zinc blende boron nitride, native boron interstitial (Bᵢ), total spin moment of 0 μB in the +1 charge state and 1 μB in the 0 charge state, with a metastable structure in the +1 charge state; DFT-HSE06 (remark: such values missed their lab check); reorganization energy in charge state +1, from the optimized geometry of charge state 0: 1.02 eV; reorganization energy in charge state 0, from the optimized geometry of charge state +1: 2.40 eV
surface reaction of acac ligands with adsorbed H₂O₂ to adsorbed Hacac and OOH on Cu(111), Hacac: acetylacetone (enol), acac: acetylacetonate; harmonic transition-state theory on optB88-vdW//rev-vdW-DF2 (remark: the same calculation in rev-vdW-DF2 missed its lab check on barriers; a lower minimum lies just before the saddle); log10 of the forward rate constant in site⁻¹ s⁻¹ at 200 °C and unit coverages: 13.0; log10 of the forward rate constant in site⁻¹ s⁻¹ at 300 °C and unit coverages: 12.8; log10 of the forward rate constant in site⁻¹ s⁻¹ at 400 °C and unit coverages: 12.5
(2×1)-reconstructed Ge(100) surface with each dimer atom capped by a single H, etch step (*Ge)2(*GeH)GeF + HF(g) + H2O(g) → (*Ge)2GeF2 + *GeH2 + H2O(g) (HF breaking the Ge-Ge dimer bond, with H2O as the proton's relay), computational cell spanning 1.28 nm² in the surface plane; rev-vdW-DF2//r²SCAN+rVV10 (remark: r2SCAN+rVV10 missed its lab check on barriers); reaction barrier measured from the adsorbed initial state: 1.27 eV
hydroxylated monoclinic HfO₂(1̄11) with terminal and bridging OH densities of 2.3 and 2.3 nm⁻² respectively, band of the bend of OH bonded to Hf (one mode per cell) at the reacting site before the step O-H* + AlMe3 → O-AlMe2* + CH4, cell covering 1.3 square nanometres; rev-vdW-DF2 (remark: not checked against measurements); infrared band strength per cell for out-of-plane polarisation: 23 km/mol
a single Cr adatom at a close-packed step of Ir(100); transition-state theory on r²SCAN+rVV10 (remark: this method missed its lab check on barriers); jump rate per path parallel to the step at its foot, 25 °C: 310 s⁻¹; jump rate per path parallel to the step at its foot, 100 °C: 36000 s⁻¹; jump rate per path parallel to the step at its foot, 250 °C: 8.2e+06 s⁻¹; jump rate per path parallel to the step at its foot, 400 °C: 1.7e+08 s⁻¹
decomposition of NiCl* to Ni* and Cl* on the (111) surface of NiSi₂, Si-terminated and precovered with 15.6 Ni per nm², 1.15 nm² of surface per periodic cell; r²SCAN+rVV10//rev-vdW-DF2 (remark: this method puts whole depositions too far uphill); energy of reaction with all species adsorbed separately: 0.67 eV
amorphous SiO₂ (low density), reaction Si-O + H2 → Si-H + H-O of one molecule with one Si-O bond, single 1.62 Å bond picked for low TS energy, attacked Si 4-fold coordinated by O, leaving O 2-fold coordinated by Si, bond angle at that O 129°; r²SCAN on r²SCAN+rVV10 geometries (remark: the same calculation in r2SCAN+rVV10 missed its lab check on reaction energies; the glass is a bond-switching model); E(product) − E(empty glass) − E(free molecule): 1.49 eV
zinc-blende ZnS (F-43m), interstitial Si; DFT-HSE06 (remark: a lower state may be missing; the host's gap may be too narrow; this method missed its lab check); acceptor ionization energy (−/0): 2.95 eV; (−/0) CTL below the CBM: 0.42 eV
2×1-reconstructed silicon (100) surface with each dimer capped by one NH₂ and one H, every NH₂ at the same end along the row, reaction N-H* + AlCl3 → N-AlCl2* + HCl (first ligand exchange), calculated in a cell of 1.18 square nanometers; RPBE//r²SCAN+rVV10 (remark: r2SCAN+rVV10 missed its lab check on barriers; the saddle may be that of another motion); Ea as the largest rise from a minimum to a saddle point: 1.07 eV; ETS relative to the separated reactants: -0.04 eV; Ea,rev from an intermediate: 0.32 eV; effective barrier with desorption included (largest climb from any state to a later one along the reaction path): 1.07 eV
a single W adatom on Ta(110) with Cr in a quarter of its top layer; DFT-PBEsol (remark: not checked against measurements; the added element's arrangement is assumed); hopping barrier along the easiest diffusion direction: 1.913 eV; activation energy for adatom exchange with a surface atom: 0.638 eV
protonolysis reaction SiH₂Cl₂(g) + CH₃C(O)OH(g) → SiHCl₂OC(CH₃)(O)(g) + H₂(g); CCSD(T)//ωB97X-D3(BJ); enthalpy of reaction at 298 K: -85.2 kJ mol⁻¹
nitrogen on the oxygen site near the interface of a-HfO₂ on a-InGaZn₄O₇, mixed Hf/Zn coordination (3 Hf, 1 Zn), 2.8 Å inside a-HfO₂ from interface 2; DFT-r2SCAN (remark: one site in one model; a metastable level in HSE06; not converged with the cell's size; the same calculation in HSE06 missed its lab check); (0/-1) charge transition level above the VBM of amorphous InGaZn₄O₇: 0.97 eV
4H-carborundum (P6₃mc), beryllium–arsenic complex (Be_Si–As_Si), 4H polytype, charge 0, spin 1/2, on the hexagonal site of Si and the quasi-cubic site of Si, about C1 symmetry, nucleus: Si with 4 C at 1.86 to 1.90 Å, 1.86 Å from the atom with the most spin, the highest in isotropic coupling's size of 3 such; DFT-HSE06; site spin magnetisation (Voronoi-cell integration): 0.006 electrons; s contribution to the site's PAW-sphere spin magnetisation: -0.003 electrons; p-orbital spin population in the atom's PAW sphere: -0.005 electrons; atomic d spin population ρd (PAW sphere): 0.010 electrons
P on Si's site near the interface of HfO2/SiO2 on Si(001), 3.1 Å into the Si from interface 1, the upper (001) face of Si against SiO2; HISS (remark: one site in one model; shallow levels aren't counted); q for all EF within the Si band gap: 1 e
In-Ga-Zn oxide (amorphous, 1:3:6 metal atomic ratio), O atom (bonded to 1 Ga and 3 Zn; 2.86 Å from the defect) at an O vacancy holding one H (charge -1; as H on metal; the missing O was bonded to 1 Ga and 2 Zn; nearest metals Ga at 1.8 Å, Zn at 1.9 Å, Zn at 2.5 Å, Ga at 2.9 Å and Zn at 3.4 Å); HSE06 on r²SCAN geometries (remark: such values missed their lab check; a learned potential made the glass; it may ionize in a larger cell; metals trap two of the electrons, and in HSE06 such forms are almost never as stable as charge +1); ¹⁷O quadrupolar coupling constant C_Q: -2.04 MHz
baddeleyite (zirconium oxide), rhodium substitutional on zirconium (Rh_Zr), charge +2, spin 3/2, about C1 symmetry, nucleus: O with 1 Rh at 1.83 Å and 2 Zr at 2.29 to 2.56 Å, 1.83 Å from the atom with the most spin; DFT-HSE06 (remark: a lower, rearranged state exists); isotropic ¹⁷O hyperfine constant A_iso: -16.3 MHz; anisotropic ¹⁷O hyperfine coupling constant b (A∥ = a + 2b): 15.3 MHz; ¹⁷O quadrupolar coupling constant CQ: -2.94 MHz; asymmetry of the EFG tensor: 0.46; site spin magnetisation (Voronoi-cell integration): 0.555 electrons; s contribution to the site's PAW-sphere spin magnetisation: 0.010 electrons